Simulation summary

r²SCAN+rVV10 predicts that Tl₅Be₃F₁₁ (No. 156) has a volume of 16.7 Å³/atom.
GGA-PBE gives Y₂CrTe₄ (No. 227) a volume of 34.2 Å³/atom.